First-principles data

HSE06 ΔSCF on r2SCAN geometries run on cubic Y2O3 (Ia-3), Zn on Y's site, charge -1, on the Y site with 6 O at 2.28 Å, atom: O with 3 Y at 2.22 to 2.29 Å and 1 Zn at 2.27 Å, 2.3 Å from the defect (remark: such values missed their lab check) finished: core-level O 1s binding-energy shift (relative to the perfect crystal) = -0.66 eV
LAK ΔSCF on r2SCAN geometries run on reduced-density amorphous InGaZnO4 (ρ = 4.75 g cm⁻³), O atom (neighbours Ga at 1.84 Å (which has 4 O), Ga at 1.88 Å (4 O), In at 2.25 Å (4 O)), sample 3, generated by quenching, no defect introduced (remark: not checked against measurements; a learned potential made the glass) finished: core-level O 1s binding-energy shift (relative to its element's mean in the defect-free film) = 0.66 eV
r2SCAN ΔSCF run on a-GaZnO (Ga:Zn = 1:5), O atom (neighbours Zn at 1.91 Å (which has 4 O), Zn at 1.95 Å (4 O), Zn at 2.00 Å (4 O), Ga at 2.08 Å (5 O)), sample 1, generated by quenching, no defect introduced (remark: not checked against measurements; a learned potential made the glass) finished: core-level O 1s binding-energy shift (relative to its element's mean in the defect-free film) = -0.27 eV
HSE06 ΔSCF on r2SCAN+rVV10 geometries run on α-cristobalite SiO2(101) with 4.9 Q³ silanols/nm², O atom (in C2H7HfO3; bonded to C and Hf; accepting an H bond from O; one of 2 alike) of the adsorbed product of the step O-Hf(OMe)3* + H2O → O-Hf(OH)(OMe)2* + MeOH (earlier: Hf(OMe)4 monomer binds at O-H and loses OMe as MeOH), adsorption density 0.61 nm⁻² (remark: not checked against measurements; the product may have lower forms) finished: core-level O 1s binding-energy shift (relative to O bonded to C and Hf in gaseous Hf(OMe)4) = 0.29 eV
r2SCAN ΔSCF on r2SCAN+rVV10 geometries run on clean RuAl(110), O atom (bonded to C; one of 2 alike) of intact adsorbed Cr(CO)6, adsorption density 1.00 nm⁻² (remark: not checked against measurements; at best metastable, as a reacted form is lower; a charge-transfer final state, so the main line may lie higher) finished: core-level O 1s binding-energy shift (relative to O bonded to C in gaseous Cr(CO)6, after adding the adsorbate-free surface's work function) = -3.16 eV, final-state (screening) part of the O 1s shift (relative to O bonded to C in gaseous Cr(CO)6, after adding the adsorbate-free surface's work function) = -2.18 eV
HSE06 ΔSCF on r2SCAN geometries run on bixbyite In2O3, (O_i–O_i) defect complex, charge 0, atom: O with 1 O at 1.49 Å and 3 In at 2.13 to 2.22 Å, bonded to the defect's own O (remark: such values missed their lab check) finished: core-level O 1s binding-energy shift (relative to the perfect crystal) = 2.23 eV
r2SCAN ΔSCF run on monoclinic ZrO2, Ge_Zr, charge -2, atom: O with 3 Zr at 2.10 to 2.16 Å and 1 Ge at 2.70 Å, 2.7 Å from the defect (remark: such values missed their lab check) finished: core-level O 1s binding-energy shift (relative to the same site in the perfect crystal) = -0.92 eV, core-level O 1s binding-energy shift (relative to the mean over O's sites in the perfect crystal) = -0.70 eV, initial-state part of the O 1s shift (relative to the same site in the perfect crystal) = -0.82 eV, final-state (screening) part of the O 1s shift (relative to the same site in the perfect crystal) = -0.10 eV
r2SCAN ΔSCF on r2SCAN+rVV10 geometries run on bare Mo(110) slab, O atom (bonded to C; one of 3 alike) of intact adsorbed Mo(CO)6, adsorption density 0.89 nm⁻² (remark: not checked against measurements; partly dissociated, with a bond stretched by over 18%; a charge-transfer final state, so the main line may lie higher) finished: core-level O 1s binding-energy shift (relative to O bonded to C in gaseous hexacarbonylmolybdenum, after adding the adsorbate-free surface's work function) = -2.51 eV, final-state (screening) part of the O 1s shift (relative to O bonded to C in gaseous hexacarbonylmolybdenum, after adding the adsorbate-free surface's work function) = -2.16 eV
r2SCAN ΔSCF run on ordered Hf0.5Zr0.5O2 (Pc), (Va_O–N_O) defect complex, polar orthorhombic phase, Hf and Zr in alternate (001) planes, charge +3, on the O site with 2 Hf at 2.04 to 2.14 Å and 1 Zr at 2.17 Å and the O site with 2 Zr at 2.03 to 2.16 Å and 1 Hf at 2.13 Å, atom: O with 1 N at 1.51 Å, 1 Hf at 2.15 Å and 2 Zr at 2.18 to 2.23 Å, 1.5 Å from the defect (remark: such values missed their lab check) finished: core-level O 1s binding-energy shift (relative to the same site in the perfect crystal) = 2.68 eV, core-level O 1s binding-energy shift (relative to the mean over O's sites in the perfect crystal) = 2.46 eV, initial-state part of the O 1s shift (relative to the same site in the perfect crystal) = 2.68 eV, final-state (screening) part of the O 1s shift (relative to the same site in the perfect crystal) = 0.00 eV
PBEsol ΔSCF on r2SCAN geometries run on 4H-SiC, (O_i–H_i) defect complex, 4H polytype, charge +1, on the C site with 4 Si at 1.88 to 1.90 Å, atom: O with 1 C at 1.42 Å and 2 Si at 1.75 Å, part of the defect (remark: such values missed their lab check) finished: core-level O 1s binding-energy shift (relative to O on C's site at charge +2) = -0.07 eV
HSE06 ΔSCF run on Al2O3 on Al0.25Ga0.75N(0001), O atom (bonded to 3 Al at 1.76 to 1.93 Å; 4.4 Å from the defect's centre; 1.4 Å into the amorphous Al2O3 from the interface at the N face (000-1) of Al0.25Ga0.75N) at an O vacancy (charge +2; 1.1 Å into the amorphous Al2O3 from the interface at the N face (000-1) of Al0.25Ga0.75N) in a stack (remark: atoms' shifts narrowly missed their lab check; one small model of the interface; the glass has partly ordered; includes a wider rearrangement of the stack; not converged with the cell's size) finished: core-level O 1s binding-energy shift (relative to the mean line inside the amorphous Al2O3 without the defect) = 0.33 eV
HSE06 ΔSCF on r2SCAN geometries run on amorphous In-Zn oxide (In:Zn = 1:3), O atom (neighbours In at 2.11 Å (which has 5 O), In at 2.16 Å (6 O), In at 2.23 Å (6 O), Zn at 2.26 Å (4 O), Zn at 2.34 Å (5 O); 2.33 Å from the defect) at interstitial H (charge -1; as H on metal; nearest metals Zn at 1.7 Å, Zn at 1.7 Å, In at 2.6 Å, Zn at 2.8 Å and Zn at 3.0 Å) (remark: not checked against measurements; a learned potential made the glass; usually not the lowest form at this charge; includes a lasting rearrangement of the glass; without the cell's charged background, about 0.2 eV higher per unit of positive charge) finished: core-level O 1s binding-energy shift (relative to its element's mean in the defect-free film) = -0.47 eV
LAK ΔSCF on r2SCAN geometries run on a-InGaO (In:Ga = 1:2), O atom (neighbours Ga at 1.84 Å (which has 4 O), Ga at 1.86 Å (5 O), In at 2.40 Å (6 O); 2.36 Å from the defect) at interstitial H (charge -1; as H on metal; nearest metals Ga at 1.5 Å, Ga at 2.2 Å, Ga at 2.8 Å, Ga at 3.1 Å and Ga at 3.7 Å) (remark: not checked against measurements; a learned potential made the glass; usually not the lowest form at this charge; includes a lasting rearrangement of the glass; without the cell's charged background, about 0.2 eV higher per unit of positive charge) finished: core-level O 1s binding-energy shift (relative to its element's mean in the defect-free film) = -0.49 eV
HSE06 ΔSCF on r2SCAN geometries run on bixbyite Sc2O3, Mg_Sc, charge -1, on the Sc site with 6 O at 2.12 Å, atom: O with 3 Sc at 2.05 to 2.13 Å and 1 Mg at 2.13 Å, 2.1 Å from the defect (remark: such values missed their lab check) finished: core-level O 1s binding-energy shift (relative to the perfect crystal) = -0.54 eV
LAK ΔSCF on r2SCAN geometries run on amorphous Al2O3 between TaN(001) electrodes with 4.8 more O per nm², O atom (bonded to 3 Al at 1.74 to 1.84 Å; 4.3 Å into the amorphous Al2O3 from the electrode's outer plane) in a stack (remark: atoms' shifts narrowly missed their lab check; one small model of the interface; the stack has a lower, rebuilt form; the shift's zero is unsure by a few tenths of an eV) finished: core-level O 1s binding-energy shift (relative to the mean line 3 to 5.5 Å from the metal in the amorphous Al2O3) = -0.64 eV
PBEsol ΔSCF on HSE06 geometries run on amorphous SiO2 on amorphous InGaZnO4, O atom (bonded to 1 H at 1.00 Å, 1 Si at 1.68 Å and 1 Ga at 2.15 Å; bonded to the added H; 0.6 Å into the amorphous InGaZnO4 from the interface) at interstitial H (charge +1; at the interface) in a stack (remark: atoms' shifts narrowly missed their lab check; one small model of the interface; includes a wider rearrangement of the stack) finished: core-level O 1s binding-energy shift (relative to the same atom without the defect) = 1.27 eV, initial-state part of the O 1s shift (relative to the same atom without the defect) = 0.56 eV, final-state (screening) part of the O 1s shift (relative to the same atom without the defect) = 0.71 eV
r2SCAN ΔSCF run on rutile SnO2 (P42/mnm), In on Sn's site, charge -1, atom: O with 2 Sn at 2.01 to 2.03 Å and 1 In at 2.15 Å, 2.1 Å from the defect (remark: such values missed their lab check) finished: core-level O 1s binding-energy shift (relative to the perfect crystal) = -0.79 eV, initial-state part of the O 1s shift (relative to the perfect crystal) = -0.83 eV, final-state (screening) part of the O 1s shift (relative to the perfect crystal) = 0.04 eV
r2SCAN ΔSCF on HSE06 geometries run on structural model 3 of SiO2 on (001)-oriented Si, O atom (bonded to 2 Si at 1.65 to 1.66 Å with an angle of 156°; 1.9 Å from the defect's centre; at the interface) at a Si vacancy (charge 0; 0.6 Å into the Si from the interface) in a stack (remark: atoms' shifts narrowly missed their lab check; one small model of the interface; includes a wider rearrangement of the stack; atoms move off their sites) finished: core-level O 1s binding-energy shift (relative to the mean line inside the amorphous SiO2 without the defect) = -1.06 eV
PBEsol ΔSCF on r2SCAN geometries run on β-Si3N4 (P63/m), (O_N–O_N) defect complex, charge 0, on the N site with 3 Si at 1.73 to 1.74 Å, atom: O with 2 Si at 1.63 to 1.66 Å, part of the defect (remark: such values missed their lab check) finished: core-level O 1s binding-energy shift (relative to O on N's site at charge +1) = -1.97 eV
LAK ΔSCF on r2SCAN geometries run on a-InZnO (In:Zn = 1:5), O atom (of a hydroxyl; neighbours Zn at 1.98 Å (which has 3 O), Zn at 2.06 Å (5 O), In at 2.27 Å (7 O); H at 0.972 Å; 0.97 Å from the defect) at interstitial H (charge -1; as a hydroxyl; nearest metals Zn at 2.4 Å, Zn at 2.5 Å, Zn at 2.5 Å, Zn at 2.5 Å and Zn at 2.6 Å) (remark: a learned potential made the glass; it may ionize in a larger cell; metals trap two of the electrons, and in HSE06 such forms are almost never as stable as charge +1; without the cell's charged background, about 0.2 eV higher per unit of positive charge) finished: core-level O 1s binding-energy shift (relative to its element's mean in the defect-free film) = 1.41 eV
r2SCAN ΔSCF run on α-Al2O3 (R-3c), As_Al, charge -2, atom: O with 3 Al at 1.82 to 1.91 Å and 1 As at 2.00 Å, 2.0 Å from the defect (remark: such values missed their lab check) finished: core-level O 1s binding-energy shift (relative to the perfect crystal) = -1.34 eV, initial-state part of the O 1s shift (relative to the perfect crystal) = -0.82 eV, final-state (screening) part of the O 1s shift (relative to the perfect crystal) = -0.52 eV
r2SCAN ΔSCF on r2SCAN+rVV10 geometries run on bare W(110) slab, O atom (in CO; bonded to C, and to 2 W of the surface) of the adsorbed product of the step Mo(CO)6 → Mo(CO)5* + CO*, adsorption density 0.88 nm⁻² (remark: not checked against measurements; the product may have lower forms) finished: core-level O 1s binding-energy shift (relative to O bonded to C in gaseous hexacarbonylmolybdenum, after adding the adsorbate-free surface's work function) = -3.03 eV, initial-state part of the O 1s shift (relative to O bonded to C in gaseous hexacarbonylmolybdenum, after adding the adsorbate-free surface's work function) = 0.00 eV, final-state (screening) part of the O 1s shift (relative to O bonded to C in gaseous hexacarbonylmolybdenum, after adding the adsorbate-free surface's work function) = -3.03 eV
HSE06 ΔSCF on r2SCAN geometries run on amorphous In-Ga-Zn oxide (In:Ga:Zn = 1:2:1), O atom (neighbours Ga at 1.83 Å (which has 4 O), Ga at 2.02 Å (5 O), In at 2.29 Å (5 O), In at 2.49 Å (5 O); 2.78 Å from the defect) at an O vacancy holding two H (charge 0; as two H on metals; the missing O was bonded to 3 In; nearest metals In at 2.1 Å, In at 2.1 Å, In at 2.1 Å, Ga at 3.2 Å and Zn at 3.7 Å) (remark: not checked against measurements; a learned potential made the glass) finished: core-level O 1s binding-energy shift (relative to its element's mean in the defect-free film) = -0.04 eV
r2SCAN ΔSCF on r2SCAN+rVV10 geometries run on hydroxyl-covered monoclinic HfO2(-111) with OH densities of 2.3 nm⁻² (terminal) and 2.3 nm⁻² (bridging), O atom (in C2H7HfO3; bonded to C and Hf, and to Hf of the surface; one of 2 alike) of the adsorbed product of the step O-Hf(OMe)3* + H2O → O-Hf(OH)(OMe)2* + MeOH (earlier: Hf(OMe)4 monomer binds at O-H and loses OMe as MeOH), adsorption density 0.76 nm⁻² (remark: not checked against measurements; the product may have lower forms) finished: core-level O 1s binding-energy shift (relative to O bonded to C and Hf in gaseous Hf(OMe)4) = 0.05 eV, initial-state part of the O 1s shift (relative to O bonded to C and Hf in gaseous Hf(OMe)4) = 1.29 eV, final-state (screening) part of the O 1s shift (relative to O bonded to C and Hf in gaseous Hf(OMe)4) = -1.24 eV
r2SCAN ΔSCF on r2SCAN+rVV10 geometries run on bare Ir(111) slab, O atom (bonded to H, and to 2 Ir of the surface) of intact adsorbed OH, adsorption density 0.98 nm⁻² (remark: not checked against measurements) finished: core-level O 1s binding-energy shift (relative to O bonded to 2 H in gaseous H2O, after adding the adsorbate-free surface's work function) = -3.67 eV, initial-state part of the O 1s shift (relative to O bonded to 2 H in gaseous H2O, after adding the adsorbate-free surface's work function) = 2.03 eV, final-state (screening) part of the O 1s shift (relative to O bonded to 2 H in gaseous H2O, after adding the adsorbate-free surface's work function) = -5.70 eV
HSE06 ΔSCF on r2SCAN geometries run on amorphous InGaZnO_x (In/Ga/Zn molar ratio 2/2/1), O atom (of a hydroxyl; neighbours In at 2.09 Å (which has 5 O), In at 2.28 Å (6 O); H at 0.977 Å; 0.98 Å from the defect) at interstitial H (charge +1; as a hydroxyl; nearest metals In at 2.4 Å, In at 2.6 Å, Ga at 2.7 Å, In at 3.1 Å and In at 3.3 Å) (remark: a learned potential made the glass; includes a lasting rearrangement of the glass; without the cell's charged background, about 0.2 eV higher per unit of positive charge) finished: core-level O 1s binding-energy shift (relative to its element's mean in the defect-free film) = 1.00 eV
HSE06 ΔSCF on r2SCAN+rVV10 geometries run on clean InP(110), O atom (bonded to C, and to In of the surface) of intact adsorbed acetic acid, adsorption density 0.68 nm⁻² (remark: not checked against measurements; less sure, as electrons probably drifted into a level that the hole pulls down) finished: core-level O 1s binding-energy shift (relative to O bonded to C in gaseous AcOH) = -0.62 eV
HSE06 ΔSCF on r2SCAN geometries run on amorphous InGaZnO_x (In/Ga/Zn molar ratio 4/2/3), O atom (neighbours Ga at 1.93 Å (which has 3 O), Ga at 1.96 Å (4 O), Zn at 1.99 Å (4 O), In at 2.26 Å (5 O); 2.81 Å from the defect) at an O vacancy holding one H (charge +1; as H on metal; the missing O was bonded to 1 In, 1 Ga and 2 Zn; nearest metals Ga at 1.7 Å, Zn at 2.1 Å, In at 2.5 Å, Zn at 2.8 Å and Zn at 3.5 Å) (remark: not checked against measurements; a learned potential made the glass; without the cell's charged background, about 0.2 eV higher per unit of positive charge) finished: core-level O 1s binding-energy shift (relative to its element's mean in the defect-free film) = 0.75 eV
r2SCAN ΔSCF on HSE06 geometries run on orthorhombic Hf0.5Zr0.5O2(100) on amorphous SiO2, O atom (bonded to 2 Si at 1.62 Å with an angle of 160°; 4.9 Å from the defect's centre; 5.3 Å into the amorphous SiO2 from the interface) at an O vacancy (charge 0; 3.3 Å into the amorphous SiO2 from the interface) in a stack (remark: atoms' shifts narrowly missed their lab check; one small model of the interface; the alloy is an ordered stand-in) finished: core-level O 1s binding-energy shift (relative to the same atom without the defect) = -0.02 eV
HSE06 ΔSCF on r2SCAN geometries run on amorphous InGaZnO_x (In/Ga/Zn molar ratio 1/4/1), O atom (neighbours Ga at 1.83 Å (which has 4 O), Ga at 1.89 Å (5 O), Zn at 2.16 Å (4 O); 2.3 Å from the defect) at an O vacancy holding two H (charge 0; as two H on metals; the missing O was bonded to 3 Ga; nearest metals Ga at 1.8 Å, Ga at 2.0 Å, Ga at 2.4 Å, Ga at 2.8 Å and Zn at 3.2 Å) (remark: not checked against measurements; a learned potential made the glass) finished: core-level O 1s binding-energy shift (relative to its element's mean in the defect-free film) = -0.41 eV
r2SCAN ΔSCF on r2SCAN+rVV10 geometries run on bare Ru(0001) slab, O atom (bonded to Ru, and to 2 Ru of the surface; one of 2 alike) of intact adsorbed RuO4, adsorption density 0.99 nm⁻² (remark: not checked against measurements; partly dissociated, with a bond stretched by over 18%; at best metastable, as a reacted form is lower) finished: core-level O 1s binding-energy shift (relative to O bonded to Ru in gaseous RuO4, after adding the adsorbate-free surface's work function) = -4.67 eV, initial-state part of the O 1s shift (relative to O bonded to Ru in gaseous RuO4, after adding the adsorbate-free surface's work function) = -1.20 eV, final-state (screening) part of the O 1s shift (relative to O bonded to Ru in gaseous RuO4, after adding the adsorbate-free surface's work function) = -3.47 eV
PBEsol ΔSCF on r2SCAN+rVV10 geometries run on bare NiSi(010), in the setting Pnma, whose b is the shortest axis, O atom (bonded to N, and to Si of the surface) of intact adsorbed Co(CO)3(NO), coverage 0.89 per nm² (remark: not checked against measurements; the thin slab distorts; the surface is metastable, as it has a lower form; partly dissociated, with a bond stretched by over 18%; a bond of the surface opens) finished: core-level O 1s binding-energy shift (relative to O bonded to N in gaseous Co(CO)3(NO), after adding the adsorbate-free surface's work function) = -4.42 eV